## monoclinic hafnium oxide (P2₁/c), C_O, O site with Hf coordination number 4 and average bond distance 2.20 Å, supercell moment 1 μB for charge +1, 0 μB for charge 0, metastable atomic arrangement for charge +1
r2SCAN + one-dimensional multiphonon theory with HSE06 coupling results
remark: one charge is never the lowest (negative U); the spin is unsure; other routes probably dominate; depends on where the coupling is taken; such values missed their lab check badly, and real capture can be far faster
direct non-radiative multiphonon capture cross-section for electrons at 300 K, defect initially in charge state +1: 4.9e-18 cm²